Computed values

r2SCAN+rVV10 with HSE06 band edges predicts that a film of MgO(100) [Fm-3m] on SrS2(112) [I4/mcm] has an Ev(MgO) - Ev(SrS2) of -2.41 eV and an Ec(MgO) - Ec(SrS2) of 1.91 eV.